isotropic Eliashberg theory in r²SCAN run on intermetallic SrPtPb [No. 62] finished: superconducting critical temperature Tc (isotropic Migdal–Eliashberg, r2SCAN) = 0.1 K
isotropic Eliashberg theory in r²SCAN run on LiPdH [I41md] finished: superconducting critical temperature Tc (isotropic Migdal–Eliashberg, r2SCAN) = 2.4 K
isotropic Eliashberg theory in r²SCAN run on intermetallic RaAu2 [No. 191] finished: superconducting critical temperature Tc (isotropic Migdal–Eliashberg, r2SCAN) = 0.0 K
isotropic Eliashberg theory in r²SCAN run on intermetallic NbZnAl2 [No. 123] finished: superconducting critical temperature Tc (isotropic Migdal–Eliashberg, r2SCAN) = 0.5 K
isotropic Eliashberg theory in r²SCAN run on intermetallic ZnInGa3 [No. 107] finished: superconducting critical temperature Tc (isotropic Migdal–Eliashberg, r2SCAN) = 4.1 K
isotropic Eliashberg theory in r²SCAN run on La3PbO (lanthanum lead oxide) [No. 221] finished: superconducting critical temperature Tc (isotropic Migdal–Eliashberg, r2SCAN) = 4.1 K
isotropic Eliashberg theory in r²SCAN run on TlPb6S7 (thallium lead sulfide) [No. 148] finished: superconducting critical temperature Tc (isotropic Migdal–Eliashberg, r2SCAN) = 6.3 K
isotropic Eliashberg theory in r²SCAN run on intermetallic SrAl4 [No. 139] finished: superconducting critical temperature Tc (isotropic Migdal–Eliashberg, r2SCAN) = 0.0 K
isotropic Eliashberg theory in r²SCAN run on intermetallic AgCdAl8 [No. 160] finished: superconducting critical temperature Tc (isotropic Migdal–Eliashberg, r2SCAN) = 0.3 K
isotropic Eliashberg theory in r²SCAN run on ZrBeB (zirconium beryllium boride) [No. 194] finished: superconducting critical temperature Tc (isotropic Migdal–Eliashberg, r2SCAN) = 1.2 K
isotropic Eliashberg theory in r²SCAN run on ThBiPo [No. 129] finished: superconducting critical temperature Tc (isotropic Migdal–Eliashberg, r2SCAN) = 0.0 K
isotropic Eliashberg theory in r²SCAN run on Pt2ZnGa [P4/mmm] finished: superconducting critical temperature Tc (isotropic Migdal–Eliashberg, r2SCAN) = 0.4 K
isotropic Eliashberg theory in r²SCAN run on TiGeSi [No. 63] finished: superconducting critical temperature Tc (isotropic Migdal–Eliashberg, r2SCAN) = 0.0 K
isotropic Eliashberg theory in r²SCAN run on rock-salt lanthanum monoxide finished: superconducting critical temperature Tc (isotropic Migdal–Eliashberg, r2SCAN) = 12.5 K
isotropic Eliashberg theory in r²SCAN run on intermetallic YNb4TcOs4 [No. 123] finished: superconducting critical temperature Tc (isotropic Migdal–Eliashberg, r2SCAN) = 1.9 K
isotropic Eliashberg theory in r²SCAN run on IrPtP (iridium platinum phosphide) [No. 216] finished: superconducting critical temperature Tc (isotropic Migdal–Eliashberg, r2SCAN) = 7.6 K
isotropic Eliashberg theory in r²SCAN run on Hf3Tc3BeGe2 (hafnium technetium beryllium germanide) [No. 189] finished: superconducting critical temperature Tc (isotropic Migdal–Eliashberg, r2SCAN) = 0.7 K
isotropic Eliashberg theory in r²SCAN run on CuPH [No. 129] finished: superconducting critical temperature Tc (isotropic Migdal–Eliashberg, r2SCAN) = 0.1 K
isotropic Eliashberg theory in r²SCAN run on intermetallic LaYb [No. 221] finished: superconducting critical temperature Tc (isotropic Migdal–Eliashberg, r2SCAN) = 3.1 K
isotropic Eliashberg theory in r²SCAN run on intermetallic Ti2Nb8Cu [No. 139] finished: superconducting critical temperature Tc (isotropic Migdal–Eliashberg, r2SCAN) = 12.4 K
isotropic Eliashberg theory in r²SCAN run on Cu3Tl2Ga10 [I4/mmm] finished: superconducting critical temperature Tc (isotropic Migdal–Eliashberg, r2SCAN) = 2.6 K
isotropic Eliashberg theory in r²SCAN run on CsCl-type TiTc finished: superconducting critical temperature Tc (isotropic Migdal–Eliashberg, r2SCAN) = 0.9 K
isotropic Eliashberg theory in r²SCAN run on Zr2Nb3Se (zirconium niobium selenide) [No. 129] finished: superconducting critical temperature Tc (isotropic Migdal–Eliashberg, r2SCAN) = 12.0 K
isotropic Eliashberg theory in r²SCAN run on MgPdH (magnesium palladium hydride) [No. 123] finished: superconducting critical temperature Tc (isotropic Migdal–Eliashberg, r2SCAN) = 1.1 K